First-principles data

When Ta on Al's site in AlSb (F-43m) (neutral, 2 unpaired electrons, 1e20 defects/cm³) is calculated with r²SCAN + T-matrix and Boltzmann transport (remark: this method missed its lab check; leaves out scattering by the defect's spin or reorientation), the average phonon-defect scattering rate at 0.5 THz due to force-constant changes only is 0.049 ns⁻¹, the average phonon-defect scattering rate at 1 THz due to force-constant changes only is 1.1 ns⁻¹, the average phonon-defect scattering rate at 1.5 THz due to force-constant changes only is 12 ns⁻¹, the average phonon-defect scattering rate at 2 THz due to force-constant changes only is 32 ns⁻¹ and the average phonon-defect scattering rate at 3 THz due to force-constant changes only is 25 ns⁻¹. We ran PBEsol (partly with r²SCAN force constants) + T-matrix and Boltzmann transport on interstitial F in alpha-Al2O3 (R-3c) (charge +1, no free-carrier scattering, 1e20 defects/cm³) (remark: the same calculation in r2SCAN missed its lab check on dopants that give free carriers; the defect's scattering is probably a little low) and found that its average phonon-defect scattering rate at 2 THz due to force-constant changes only is 2.4 ns⁻¹, its average phonon-defect scattering rate at 3 THz due to force-constant changes only is 18 ns⁻¹, its average phonon-defect scattering rate at 4 THz due to force-constant changes only is 140 ns⁻¹, its average phonon-defect scattering rate at 6 THz due to force-constant changes only is 130 ns⁻¹, its average phonon-defect scattering rate at 8 THz due to force-constant changes only is 110 ns⁻¹ and its average phonon-defect scattering rate at 12 THz due to force-constant changes only is 140 ns⁻¹. We ran r²SCAN + T-matrix and Boltzmann transport on the point defect Be_Ga in indium gallium zinc oxide (R3m) (ordered model, q = +1, n_def = 1×10²⁰ cm⁻³, without phonon-carrier scattering) (remark: this method missed its lab check on dopants that give free carriers; the defect's scattering is probably a little low; the real, disordered material conducts heat much less well) and found that its average phonon-defect scattering rate at 0.5 THz due to force-constant changes only is 0.025 ns⁻¹, its average phonon-defect scattering rate at 1 THz due to force-constant changes only is 0.44 ns⁻¹, its average phonon-defect scattering rate at 1.5 THz due to force-constant changes only is 3.5 ns⁻¹, its average phonon-defect scattering rate at 2 THz due to force-constant changes only is 59 ns⁻¹, its average phonon-defect scattering rate at 3 THz due to force-constant changes only is 89 ns⁻¹ and its average phonon-defect scattering rate at 4 THz due to force-constant changes only is 77 ns⁻¹. We ran r²SCAN + T-matrix and Boltzmann transport on the point defect B_i in gallium phosphide (q = +1, n_def = 1 × 10²⁰ cm⁻³, no scattering by free carriers) (remark: this method missed its lab check on dopants that give free carriers; the defect's scattering is probably a little low) and found that its average phonon-defect scattering rate at 0.5 THz due to force-constant changes only is 0.097 ns⁻¹, its average phonon-defect scattering rate at 1 THz due to force-constant changes only is 2.6 ns⁻¹, its average phonon-defect scattering rate at 1.5 THz due to force-constant changes only is 89 ns⁻¹, its average phonon-defect scattering rate at 2 THz due to force-constant changes only is 77 ns⁻¹ and its average phonon-defect scattering rate at 3 THz due to force-constant changes only is 67 ns⁻¹. When the point defect N_i in monoclinic gallium oxide (1 × 10²⁰ cm⁻³ neutral defects, each with 1 unpaired spin) is calculated with r²SCAN + T-matrix and Boltzmann transport (remark: this method missed its lab check; leaves out scattering by the defect's spin or reorientation), the average phonon-defect scattering rate at 1.5 THz due to force-constant changes only is 1.1 ns⁻¹, the average phonon-defect scattering rate at 2 THz due to force-constant changes only is 4.5 ns⁻¹, the average phonon-defect scattering rate at 3 THz due to force-constant changes only is 38 ns⁻¹, the average phonon-defect scattering rate at 4 THz due to force-constant changes only is 58 ns⁻¹ and the average phonon-defect scattering rate at 6 THz due to force-constant changes only is 68 ns⁻¹. We ran HSE06 (partly with r²SCAN force constants) + T-matrix and Boltzmann transport on the point defect S_As in cubic boron arsenide (F-43m) (1 × 10²⁰ cm⁻³ neutral defects, each with 1 unpaired spin) (remark: the same calculation in r2SCAN missed its lab check; leaves out scattering by the defect's spin or reorientation; from a small supercell, whose images affect the defect strongly; the force constants are rough) and found that its average phonon-defect scattering rate at 1.5 THz due to force-constant changes only is 0.30 ns⁻¹, its average phonon-defect scattering rate at 2 THz due to force-constant changes only is 1.1 ns⁻¹, its average phonon-defect scattering rate at 3 THz due to force-constant changes only is 8.5 ns⁻¹, its average phonon-defect scattering rate at 4 THz due to force-constant changes only is 51 ns⁻¹, its average phonon-defect scattering rate at 6 THz due to force-constant changes only is 37 ns⁻¹ and its average phonon-defect scattering rate at 8 THz due to force-constant changes only is 40 ns⁻¹. When Re on Mg's site in MgO (Fm-3m) (charge -1, no free-carrier scattering, 1e20 defects/cm³) is calculated with PBEsol (partly with r²SCAN force constants) + T-matrix and Boltzmann transport (remark: the same calculation in r2SCAN missed its lab check on dopants that give free carriers; the defect's scattering is probably a little low), the average phonon-defect scattering rate at 2 THz due to force-constant changes only is 1.1 ns⁻¹, the average phonon-defect scattering rate at 3 THz due to force-constant changes only is 6.7 ns⁻¹, the average phonon-defect scattering rate at 4 THz due to force-constant changes only is 29 ns⁻¹, the average phonon-defect scattering rate at 6 THz due to force-constant changes only is 150 ns⁻¹, the average phonon-defect scattering rate at 8 THz due to force-constant changes only is 120 ns⁻¹ and the average phonon-defect scattering rate at 12 THz due to force-constant changes only is 150 ns⁻¹. When the point defect Pd_i in silicon (neutral, defect concentration 1 × 10²⁰ cm⁻³) is calculated with PBEsol (partly with r²SCAN force constants) + T-matrix and Boltzmann transport (remark: the same calculation in r2SCAN missed its lab check; rough, as an atom is too loosely held to be harmonic), the average phonon-defect scattering rate at 1 THz due to force-constant changes only is 0.46 ns⁻¹, the average phonon-defect scattering rate at 1.5 THz due to force-constant changes only is 3.5 ns⁻¹, the average phonon-defect scattering rate at 2 THz due to force-constant changes only is 28 ns⁻¹, the average phonon-defect scattering rate at 3 THz due to force-constant changes only is 130 ns⁻¹, the average phonon-defect scattering rate at 4 THz due to force-constant changes only is 80 ns⁻¹ and the average phonon-defect scattering rate at 6 THz due to force-constant changes only is 49 ns⁻¹. We ran HSE06 (partly with r²SCAN force constants) + T-matrix and Boltzmann transport on W on In's site in zinc-blende InAs (F-43m) (charge +1, 2 unpaired electrons, no free-carrier scattering, 1e20 defects/cm³) (remark: the same calculation in r2SCAN missed its lab check on dopants that give free carriers; the defect's scattering is probably a little low; leaves out scattering by the defect's spin or reorientation) and found that its average phonon-defect scattering rate at 0.5 THz due to force-constant changes only is 0.025 ns⁻¹, its average phonon-defect scattering rate at 1 THz due to force-constant changes only is 1.1 ns⁻¹, its average phonon-defect scattering rate at 1.5 THz due to force-constant changes only is 15 ns⁻¹ and its average phonon-defect scattering rate at 2 THz due to force-constant changes only is 51 ns⁻¹. We ran HSE06 (partly with r²SCAN force constants) + T-matrix and Boltzmann transport on the point defect C_In in indium nitride (1×10²⁰ cm⁻³ defects in the +1 charge state, C displaced from the lattice site on relaxation, without phonon–carrier scattering) (remark: the same calculation in r2SCAN missed its lab check on dopants that give free carriers; the defect's scattering is probably a little low; from a small supercell, whose images affect the defect strongly; rough, as an atom is too loosely held to be harmonic) and found that its average phonon-defect scattering rate at 0.5 THz due to force-constant changes only is 1.8 ns⁻¹, its average phonon-defect scattering rate at 1 THz due to force-constant changes only is 200 ns⁻¹, its average phonon-defect scattering rate at 1.5 THz due to force-constant changes only is 23 ns⁻¹, its average phonon-defect scattering rate at 2 THz due to force-constant changes only is 42 ns⁻¹, its average phonon-defect scattering rate at 3 THz due to force-constant changes only is 97 ns⁻¹ and its average phonon-defect scattering rate at 4 THz due to force-constant changes only is 110 ns⁻¹.